DFT results

Q: What does Boltzmann equation in r2SCAN give for pyrite-type lead dioxide in Pa3̄ (remark: without scattering by electrons)?
A: The ratio of the best direction's lattice thermal conductivity to the worst's at 300 K by the Boltzmann equation in r2SCAN is 1.00, the lattice thermal conductivity in its worst direction at 300 K by the Boltzmann equation in r2SCAN is 4.78 W/(m K) and the mean lattice thermal conductivity in r2SCAN at 300 K is 4.78 W/(m K).

Task: estimate the Boltzmann equation in r2SCAN+rVV10 result for Sn8Te7S in R3m (remark: without scattering by electrons; metallic, and in good metals electrons carry most of the heat; the lattice part leaves out scattering by electrons, so may be too high).
Answer: ratio of the best direction's lattice thermal conductivity to the worst's at 300 K by the Boltzmann equation in r2SCAN 1.03, lattice thermal conductivity in its worst direction at 300 K by the Boltzmann equation in r2SCAN 1.42 W/(m K) and mean lattice thermal conductivity in r2SCAN with dispersion forces at 300 K 1.43 W/(m K)

Task: estimate the Boltzmann equation in r2SCAN result for beryllium silicate (Be₂SiO₄) in R3̄.
Answer: ratio of the best direction's lattice thermal conductivity to the worst's at 300 K by the Boltzmann equation in r2SCAN 1.60, lattice thermal conductivity in its worst direction at 300 K by the Boltzmann equation in r2SCAN 50.13 W/(m K), mean width of the phonons, as a share of their frequency, in r2SCAN at 300 K 0.3 % and mean lattice thermal conductivity at 300 K by the Boltzmann equation in r2SCAN 60.24 W/(m K)

Task: estimate the Boltzmann equation in r2SCAN+rVV10 result for SnCd₂GeAs₄ in I4̄ (remark: without scattering by electrons).
Answer: ratio of the best direction's lattice thermal conductivity to the worst's at 300 K by the Boltzmann equation in r2SCAN 1.04, lattice thermal conductivity in its worst direction at 300 K by the Boltzmann equation in r2SCAN 6.76 W/(m K) and mean lattice thermal conductivity at 300 K by the Boltzmann equation in r2SCAN 6.95 W/(m K)